Crystal  Symmetry  System  Method  Result
ordered PtGe<sub>0.5</sub>Si<sub>0.5</sub>  Pmc2<sub>1</sub>  neutral V<sub>Pt</sub> (site 1 of 4), 32-atom cell  HSE06 hybrid DFT  density of states within about 0.4 eV of the Fermi level 0.212 states/eV per atom
YC<sub>3</sub>O<sub>6</sub>H<sub>3</sub>  R3m  N<sub>O</sub> (2-fold site), 1 in 12  r2SCAN meta-GGA  net spin moment of the cell 1 μB; largest spin moment on one atom 0.434 μB